PtCl₂(CO)₂_ads + H_ads → PtCl(CO)₂_ads + HCl_ads over PtSi(011) with Si termination (cell axes b < a < c) / harmonic transition-state theory on rev-vdW-DF2 (remark: this method missed its lab check on barriers; a pose with a barely broken bond is lower; further bonds break past the saddle) / log10 of the forward rate constant in s⁻¹ (200 °C, per site at unit coverages): 5.1 / log10 of the forward rate constant in s⁻¹ (300 °C, per site at unit coverages): 6.5 / log10 of the forward rate constant in s⁻¹ (400 °C, per site at unit coverages): 7.6
Si(001) surface with a 2×1 surface unit cell and Cl termination, reaction AsH3(g) + Cl* → AsH2* + HCl(g) (exchange with a surface group; the two bonds swap partners) at a surface Ge atom next to Ge, in-plane supercell area 2.36 nm² / ωB97M-V//r2SCAN+rVV10 (remark: not checked against measurements) / activation barrier (from the adsorbed state): 0.87 eV / transition-state energy (relative to the separated reactants): 0.72 eV / reverse barrier (from the adsorbed products): 0.65 eV
gaseous Ca(guan)2, guan: N,N'-diisopropyl-2-dimethylamidoguanidinato / PBE0-D3(BJ) / shortest Ca-N distance (centre to ligand): 2.325 Å / longest Ca-N distance (centre to ligand): 2.334 Å / intrinsic atomic orbital charge on the central Ca: 1.75 e / Bader charge on the central Ca: 1.59 e
AlCl3 adsorbed on hydroxylated monoclinic HfO2(-111), with 2.3 terminal OH, 2.3 bridging OH and 2.3 H2O per nm², coverage 0.76 per nm², intact / r2SCAN+rVV10 in VASP (remark: not checked against measurements; a bond of the surface opens) / adsorption energy (against half a free Al2Cl6 molecule): -2.30 eV
gas-phase dissociation Se(NH2)(OiPr)⁻ → Se(OiPr) + NH2⁻ / ωB97M-V//ωB97X-D3(BJ) (remark: not checked against measurements) / dissociation energy at 0 K: 2.17 eV
intact H$_2$ molecule in the interstitial space of amorphous In–Ga–Zn oxide (In/Ga/Zn = 4/2/3), averaged over sites bordering voids / HSE06 (remark: a learned potential made the glass; not checked against measurements) / lowest single-hop barrier (charge 0, from H2 to one H on metal and a hydroxyl): 0.46 eV / lowest single-hop barrier (charge 0, H2 moves to another place): 1.47 eV
I substituting for one Al atom in the top layer of Al/Ni-terminated NiAl(110), I displaced from the lattice site after relaxation / RPBE on rescaled rev-vdW-DF2 geometries (remark: the same calculation in rev-vdW-DF2 missed its lab check on pure metals; metastable, as the impurity lies lower away from the site) / substitution energy (I taken from gaseous HI minus ½ H2, Al returned to solid Al): 0.91 eV / segregation energy (from the like site 4.2 Å deep, negative if this site is favored): -4.07 eV
4-atom Ag cluster on clean Si(100), p(2×2) asymmetric-dimer reconstruction, unreacted adsorbed state / HSE06+D3(BJ)//r2SCAN+rVV10 (remark: the same calculation in r2SCAN+rVV10 missed its lab check; may include a change of the surface itself) / energy of the heaped or upright form less the flat-lying form: 0.92 eV